First-principles data

Compound; Symmetry; Theory; Result
Co₃CuRb₂F₁₂; No. 2; HSE; computed band gap 1.54 eV
Ni₂CoTi₃P₆O₂₄; No. 1; r2SCAN+U; computed band gap 1.66 eV
YHf; P-6m2; r²SCAN; "interband ε2 (3 eV) 13; interband ε2 (5 eV) 5.1"
MoNb₅Ti₂; No. 139; r²SCAN; "states at the Fermi level per eV per atom of its element (Ti 3d) 1.53; states at the Fermi level per eV per atom of its element (Nb 4d) 1.15; states at the Fermi level per eV per atom of its element (Mo 4d) 0.82"
RbIBr; No. 139; r²SCAN; r2SCAN gap without the coupling 2.16 eV
Mo4FeB3; I4/mcm; r²SCAN; "largest spin moment within a sphere 2.31 μB; best other order less best altermagnet -26 meV per magnetic atom"
Mg4Rh5Ga; P4/mmm; r²SCAN; "electrons per atom (filled shells, Rh 4d) 8.7; band centre from the Fermi level (filled shells, Rh 4d) -1.91 eV; electrons per atom (filled shells, Ga 4s) 1.1; band centre from the Fermi level (filled shells, Ga 4s) -7.17 eV; electrons per atom (filled shells, Ga 4p) 2.2; band centre from the Fermi level (filled shells, Ga 4p) -3.74 eV"
ordered Hf₀.₅Zr₀.₅Al; No. 123; r²SCAN; "interband ε2 (0.5 eV) 39; interband ε2 (0.75 eV) 36; interband ε2 (1 eV) 22; interband ε2 (1.25 eV) 17; interband ε2 (1.5 eV) 17; interband ε2 (2 eV) 16"
SnZnYb; No. 186; r²SCAN; "colour CIELAB (L*) 81; colour CIELAB (a*) -7; colour CIELAB (b*) -3; colour CIELAB (C*) 8"
C12H14Cl4CuF2N2; P21/c; r2SCAN+rVV10; volume 10.8 Å³/atom
Hf3Zr3FeGa2; P-62m; r²SCAN; "electrons per atom (filled shells, Hf 5d) 3.0; band centre from the Fermi level (filled shells, Hf 5d) -1.64 eV; electrons per atom (filled shells, Zr 4d) 3.0; band centre from the Fermi level (filled shells, Zr 4d) -1.43 eV; electrons per atom (filled shells, Fe 3d) 6.9; band centre from the Fermi level (filled shells, Fe 3d) -2.02 eV"
Ti₄Nd₃O₁₂; No. 62; r2SCAN+U; formation energy -3.56 eV/atom